{"compound": "HF-aided aqueous reaction of water with the SiO2 model cluster Si(OSiH3)2(OH)-OSiH3 that breaks the Si–O bond", "system": "plus 3 explicit H2O, etchant conc. 1 M, proceeding associatively", "method": "LC-ωPBE-D3(BJ)/SMD//B3LYP-D4", "remark": "this method missed its lab check", "G_rel of the reactant complex (RC) at 25 °C, with the infinitely separated reactants set to zero [kJ/mol]": 29.3, "first transition-state free energy referenced to the reactants at infinite separation (silicon–oxygen bond formation, 25 °C) [kJ/mol]": 67.4, "Gibbs free energy of the intermediate (adduct) relative to the separated reactants at 25 °C [kJ/mol]": 62.5, "free energy at 25 °C of the transition state TS2 for Si–O cleavage with 2-fold H transfer relative to the reactants at infinite separation [kJ/mol]": 83.2, "Gibbs energy ΔG of the post-reactive complex relative to the reactants at infinite separation (25 °C) [kJ/mol]": 40.7}
{"compound": "aqueous TaO(OH)2-OTaO(OH)2 + F⁻ reaction (Ta–O cleavage, Ta2O5 cluster model)", "system": "3 additional explicit water molecules, 1 M etchant, pathway in which the metal first binds the incoming group", "method": "LC-ωPBE-D3(BJ)/SMD//B3LYP-D4", "remark": "this method missed its lab check; includes the metal's uptake of water; the metal may hold too few waters; forms with a further bridge, which can be much lower, were left out", "G_rel of the reactant complex (RC) at 25 °C, with the infinitely separated reactants set to zero [kJ/mol]": -53.2, "first transition-state free energy referenced to the reactants at infinite separation (tantalum–fluorine bond formation, 25 °C) [kJ/mol]": -34.6, "relative Gibbs energy ΔG of the intermediate (bond uncleaved, incoming non-water group bound to the metal, 25 °C, separated reactants as zero) [kJ/mol]": -88.6, "G(TS2) − G(separated reactants) for the Ta–O bond-breaking step at 25 °C [kJ/mol]": -31.1, "Gibbs energy ΔG of the post-reactive complex relative to the reactants at infinite separation (25 °C) [kJ/mol]": -66.6}
{"compound": "Ge(SiH3)2(OH)-GeH3/H2O etch reaction (SiGe cluster model, Ge-Ge bond breaking, aqueous)", "system": "associative pathway in pure water, 3 extra explicit H2O", "method": "LC-ωPBE-D3(BJ)/SMD//B3LYP-D4", "remark": "this method missed its lab check", "G_rel of the reactant complex (RC) at 25 °C, with the infinitely separated reactants set to zero [kJ/mol]": 13.7, "G_rel of the 1st intermediate (adduct, T = 25 °C, referenced to separated reactants) [kJ/mol]": 140.4, "Gibbs free energy ΔG at 25 °C of the second transition state, in which the Ge–Ge bond breaks, referenced to infinitely separated reactants [kJ/mol]": 158.8, "Gibbs free energy of the second intermediate (bond cleaved, new group on the central atom) relative to the separated reactants at 25 °C [kJ/mol]": 157.2, "Gibbs free energy of intermediate 3 (bond cleaved, new group on the central atom) relative to the separated reactants at 25 °C [kJ/mol]": 146.6, "Gibbs energy ΔG of the post-reactive complex relative to the reactants at infinite separation (25 °C) [kJ/mol]": 17.9}
{"compound": "H3O⁺-mediated Si–O bond hydrolysis in SiF3–OSi(OH)3 (SiO2 cluster model) in aqueous solution", "system": "plus 3 explicit H2O, etchant conc. 1 M, proceeding associatively", "method": "PBE0-D3(BJ)/SMD//B3LYP-D4", "remark": "this method missed its lab check; probably too high, as the hydronium must stay beside the bond", "G_rel of the reactant complex (RC) at 25 °C, with the infinitely separated reactants set to zero [kJ/mol]": 31.5, "first transition-state free energy referenced to the reactants at infinite separation (silicon–oxygen bond formation, 25 °C) [kJ/mol]": 53.3, "G_rel of the 1st intermediate (adduct, T = 25 °C, referenced to separated reactants) [kJ/mol]": 41.4, "ΔG‡ of TS2 (2 H transfers) measured from the separated reactants at 25 °C [kJ/mol]": 50.3, "Gibbs energy ΔG of the 2nd intermediate (addition complex) relative to the infinitely separated reactants at 25 °C [kJ/mol]": 52.2, "relative Gibbs energy of the third transition state (hydrogen transfer, 25 °C, separated reactants = 0) [kJ/mol]": 65.0}